Within hybrid DFT (HSE06), Sn2Ge2STe3 (R3m, rhombohedral) (biaxially strained by -1.5% in the (0001) plane) is found to have a calculated E_gap of 0.4 eV.